formula; case; theory; C–O bond length in the adsorbate [angstrom]
Rh(Me-amd)(CO)2 adsorbed on Rh(111) precovered with 5.7 NH per nm²; 1.57 nm² cell, Me-amd: N,N'-dimethylacetamidinate; rev-vdW-DF2; 1.19